V-Au compound VAu₅ (P2/m), (001) plane strained biaxially by +1.5% by vdW-DF-cx → electronic DOS in a window of about ±0.4 eV centered on the Fermi energy 0.701 states/eV per atom, max. atomic spin moment m_s 2.317 μB
Ti2NbV2Fe (C2/m) by revTPSS → electronic DOS in a window of about ±0.4 eV centered on the Fermi energy 0.995 states/eV per atom
nickel bismuth antimonide Ni₆BiSb (Cmmm) by GGA-PBEsol → electronic DOS in a window of about ±0.4 eV centered on the Fermi energy 0.915 states/eV per atom, Hill-averaged shear modulus G_H 48.12 GPa, Young's modulus E in the Hill approximation 132.3 GPa, maximum zone-centre vibrational frequency of the computational cell 251.8 cm⁻¹, alloy formation enthalpy from the I4/mmm parent compounds Ni₃Sb and Ni₃Bi 5.016 meV atom⁻¹, ν_H 0.375
ordered Hf₁.₅Zr₀.₅Mo₃Cr (R3m) by r²SCAN → electronic DOS in a window of about ±0.4 eV centered on the Fermi energy 0.592 states/eV per atom, maximum zone-centre vibrational frequency of the computational cell 335.0 cm⁻¹, alloy formation enthalpy from the R3̄m parent compounds Hf₂Mo₃Cr and Zr₂Mo₃Cr -0.019 meV atom⁻¹
Pt-Ag compound PtAg₃ (Pm3̄m) by DFT-LDA → electronic DOS in a window of about ±0.4 eV centered on the Fermi energy 0.337 states/eV per atom
Ti-Ag-Au compound Ti₂AgAu₅ (Cmmm) by HSE → electronic DOS in a window of about ±0.4 eV centered on the Fermi energy 0.552 states/eV per atom, maximum zone-centre vibrational frequency of the computational cell 200.0 cm⁻¹
V-Ni compound VNi₅ (Cmmm) by GGA-PBEsol → electronic DOS in a window of about ±0.4 eV centered on the Fermi energy 1.130 states/eV per atom, maximum zone-centre vibrational frequency of the computational cell 303.0 cm⁻¹
fluorite-type CuAl2 (Fm-3m) by DFT-LDA → electronic DOS in a window of about ±0.4 eV centered on the Fermi energy 0.294 states/eV per atom
La2Ti4PdRh3 (Amm2) by optB88-vdW → electronic DOS in a window of about ±0.4 eV centered on the Fermi energy 0.908 states/eV per atom
Ag-Cu-Ni compound Ag₈CuNi (Cmmm) by r2SCAN-L → electronic DOS in a window of about ±0.4 eV centered on the Fermi energy 0.353 states/eV per atom
MnAu₂GeSe₄ (I4̄2m) by vdW-DF2 → electronic DOS in a window of about ±0.4 eV centered on the Fermi energy 0.488 states/eV per atom, spin polarization near the Fermi level 42.20 %, max. atomic spin moment m_s 3.543 μB
Mg4Mn4Si3Ge (I4mm), +1% uniaxial strain along [110] by rev-vdW-DF2 (remark: not the ground state; doubtful: the result may owe much to the strain of another method's geometry) → electronic DOS in a window of about ±0.4 eV centered on the Fermi energy 0.611 states/eV per atom, spin polarization near the Fermi level -19.57 %, max. atomic spin moment m_s 2.124 μB
MnCo2Ga3 (P4/mmm) by HSEsol (remark: doubtful: the cell isn't fully relaxed) → electronic DOS in a window of about ±0.4 eV centered on the Fermi energy 0.386 states/eV per atom, spin polarization near the Fermi level -33.99 %, max. atomic spin moment m_s 3.830 μB
ordered CdSn₀.₅Ge₀.₅As₂ (I4̄2m) by HSE → electronic DOS in a window of about ±0.4 eV centered on the Fermi energy 0.057 states/eV per atom
ordered Sn₀.₂₅Ge₁.₇₅C (P3m1) by BLYP → electronic DOS in a window of about ±0.4 eV centered on the Fermi energy 0.171 states/eV per atom
scandium niobium silicide ScNbSi (P4/nmm) by r²SCAN → electronic DOS in a window of about ±0.4 eV centered on the Fermi energy 0.725 states/eV per atom